Simulation summary

surface reaction CH₃OH* → CH₃O* + H* over Ir(211) in the presence of 1.6 adsorbed acac groups per nm², 1.82 nm² cell, acac: acetylacetonate by r2SCAN+rVV10//rev-vdW-DF2 (remark: the same calculation in rev-vdW-DF2 missed its lab check on clean surfaces' barriers; the layer has a lower arrangement that the search missed; the barrier may be too high, as the path starts above the reactants' lowest state; the search may have missed a lower arrangement of the layer; any barrier to entering the layer is left out) → energy of the transition state relative to the gas-phase reactant -0.30 eV
CH₃CH₂OH(ads) → CH₃CHOH(ads) + H(ads) on Ru(0001) at a CH₂CHCHCH₂ precoverage of 2.0 nm⁻², slab area 1.02 × 10⁻¹⁴ cm² per cell by rev-vdW-DF2 (remark: this method missed its lab check on clean surfaces' barriers; any barrier to entering the layer is left out) → energy of the transition state relative to the gas-phase reactant 0.10 eV
the reaction CH3CH2OH* → CH3CHOH* + H* on Rh(111) precovered with 9.9 F per nm², 1.01 nm² cell by r2SCAN+rVV10//rev-vdW-DF2 (remark: the same calculation in rev-vdW-DF2 missed its lab check on clean surfaces' barriers; any barrier to entering the layer is left out; the slab's lower magnetic state isn't used) → energy of the transition state relative to the gas-phase reactant -0.96 eV
reaction Mo(CH2CHCH2)Cp(CO)2* → Mo(CH2CCH2)Cp(CO)2* + H* on Mo(321) precovered with 1.8 (Cp) per nm², slab area 1.67 × 10⁻¹⁴ cm² per cell by r2SCAN+rVV10//rev-vdW-DF2 (remark: the same calculation in rev-vdW-DF2 missed its lab check on clean surfaces' barriers) → energy of the transition state relative to the gas-phase reactant -4.62 eV